Q: What does r2SCAN give for Mo [Im-3m] (under a constant hydrostatic pressure of 8 GPa, in tension along [100], other stresses relaxed, stress and strain counted from the hydrostatic state)?
A: The bond length d of the most stretched Mo–Mo pair at a tensile strain of 0% is 3.122 angstrom, the bond length d of the most stretched Mo–Mo pair at a tensile strain of 1% is 3.153 angstrom, the bond length d of the most stretched Mo–Mo pair at a tensile strain of 2.5% is 3.200 angstrom, the bond length d of the most stretched Mo–Mo pair at a tensile strain of 5% is 3.278 angstrom, the bond length d of the most stretched Mo–Mo pair at a tensile strain of 7.5% is 3.356 angstrom and the bond length d of the most stretched Mo–Mo pair at a tensile strain of 10% is 3.434 angstrom.